First-principles data

Q: What does HSE06 hybrid DFT give for a (110)-oriented surface of Sr2Ca (I4/mmm, no. 139) (slab thickness = 8.7 Å)?
A: The WF is 2.59 eV.

Task: estimate the vdW-DF-cx result for a (11-20)-oriented surface of BaPdNiGa (R3m, no. 160) (slab thickness = 6.4 Å).
Answer: WF 3.22 eV

Q: What does DFT (PBEsol) give for a slab cut parallel to the (11-20) plane of BaLa3 (approximately 11 Å thick, with Ca on the outermost Ba sites)?
A: The WF is 2.91 eV.

Task: estimate the HSE06 hybrid DFT result for the (11-20) surface of IrCo2AgAl4 (R-3m) (8.4 Å film).
Answer: WF 4.88 eV

Q: What does TM give for a (110)-oriented surface of CaY2Pd (P4/mmm, no. 123) (slab thickness = 7.5 Å)?
A: The WF is 3.03 eV.

Q: What does DFT (PBEsol) give for a (11-20)-oriented surface of CeAl2Ge2 (P-3m1, no. 164) (slab thickness = 6.4 Å)?
A: The WF is 3.71 eV.

Task: estimate the r2SCAN meta-GGA result for the (11-20) surface of HgAs2 (P-3m1) (11.1 Å film).
Answer: WF 4.30 eV

Task: estimate the r2SCAN meta-GGA result for a (001)-oriented surface of NiCuTe (P4/nmm, no. 129) (slab thickness = 17.3 Å).
Answer: WF 4.27 eV